Within DFT-LDA, Ti3SiC (Pm-3m) (on the lattice of Ti3GaC) is found to have an electronic density of states near the Fermi level (within about 0.2 eV) of 1.048 states/eV per atom. MgNi2In (P63/mmc) was studied in PBEsol+DMFT, where its maximum dynamically screened moment of a d shell in the paramagnetic state equals 0.088 Bohr magnetons, its largest equal-time local magnetic moment of any d shell equals 0.934 Bohr magnetons and its mass enhancement factor equals 1.337. Within HSE, Pb2SSe (I41/amd) (at 2 GPa) is found to have a relative volume change of -3.394 %. FrOsF6 (R-3m) (-1% biaxial strain in the (10-10) plane) was studied in r²SCAN (remark: without LO-TO splitting), where its highest-frequency Γ mode without LO–TO splitting equals 676 cm⁻¹.